DFT results

* MoRu [Pmmn]: MACE-MPA-0 (machine-learned potential) ΔH<sub>f</sub> 0.09 eV per atom